Formula & Symmetry & System & Functional & Remark & Result \\
\hline
rhombohedral AlIn$_3$P$_3$Sb & R3m & - & AM05 & - & formation energy -0.15 eV/atom \\
tetragonal ScSnY & P4/nmm & - & hybrid DFT (HSE06) & - & elastic stiffness constant C$_{33}$ 162.6 GPa; elastic stiffness constant C$_{44}$ 42.78 GPa; Poisson's ratio from the Hill-averaged bulk and shear moduli 0.218; polycrystalline longitudinal elastic wave velocity v$_l$ 5.021 km s⁻¹; v$_t$ (polycrystal) 3.016 km s⁻¹; Debye temperature from elastic constants 333.4 K \\
trigonal FePtRe & P3m1 & - & DFT (r2SCAN) & not the ground state; doubtful; without LO-TO splitting & highest Γ-point phonon frequency 246 cm^-1 \\
tetragonal AlGa$_2$NP$_2$ & I$\bar{4}$m2 & - & LDA (VWN) & - & electron band mass 0.14 m_e \\
tetragonal CuHfTi & I4mm & +3% uniaxial strain along [100] & r2SCAN+SOC & - & computed band gap E$_g$ 0.00 eV \\
tetragonal NbO$_{10}$P$_2$Sb & P4mm & +1.6% biaxial strain in the (001) plane, other dimensions held & DFT (PBEsol) & - & ΔE vs. the undeformed cell 7.381 meV atom⁻¹; average in-plane normal stress (+ tensile, − compressive) 6.103 GPa \\
monoclinic ordered TaGe$_{0.75}$Sn$_{0.25}$ & Pm & - & DFT (r2SCAN) & - & mean bond length between the Ta site and its 4 nearest neighbours 2.782 Å \\
orthorhombic MnNi$_5$ & Cmmm & +1.12% shear strain between [100] and [010] & DFT (PBEsol) & - & near-Fermi-level density of states (DOS, window half-width ≈ 0.2 eV) 1.169 states/eV per atom; spin polarization near E$_F$ -19.13 %; largest atomic spin magnetic moment 3.042 μB; ΔE vs. the undeformed cell 0.617 meV atom⁻¹; shear stress 1.654 GPa \\
γ-TiCu & P4/nmm & -3% biaxial strain in the (110) plane & DFT (PBEsol) & - & near-Fermi-level density of states (DOS, window half-width ≈ 0.2 eV) 0.566 states/eV per atom; average Fermi velocity 4.048 10⁵ m/s; ΔE vs. the undeformed cell 24.18 meV atom⁻¹; average in-plane normal stress (+ tensile, − compressive) -10.21 GPa \\
triclinic LiC$_2$HO$_2$ & P$\bar{1}$ & +3% uniaxial strain along [100], other dimensions held & DFT (PBEsol) & - & ΔE vs. the undeformed cell 1.305 meV atom⁻¹; stress along the uniaxial loading direction (positive for tension) 1.385 GPa \\
TiCoCuAl & Pmmm & - & PET-OMat-S (machine-learned potential) & - & formation energy -0.33 eV/atom \\
InAl3N3As & Pm & - & r2SCAN+SOC & - & near-Fermi-level density of states (DOS, window half-width ≈ 0.2 eV) 0.048 states/eV per atom \\